Crystal; Symmetry; Functional; AFQMC atomization energy per atom [eV atom⁻¹]; Relative correlation contribution to the cohesive energy [%]; measured
MgZnC; F-43m, no. 216; AFQMC on cohesion (with the RPA's size correction); 3.18; 47; -
rock-salt PbTe; Fm-3m; AFQMC on cohesion (with the RPA's size correction); 3.26; 60; cohesive energy 465 kJ/mol (heats of formation)
delafossite copper aluminum dioxide; R-3m, no. 166; AFQMC on cohesion (with the RPA's size correction); 5.53; 37; -
B1 strontium monoxide; -; AFQMC on cohesion (with the RPA's size correction); 5.21; 36; cohesive energy 247 kcal/mol (298 K)
CaCN2; R-3m; AFQMC on cohesion (with the RPA's size correction); 5.72; 36; -
BaMg2(AsO4)2; R-3, no. 148; AFQMC on cohesion (with the RPA's size correction); 4.96; 41; -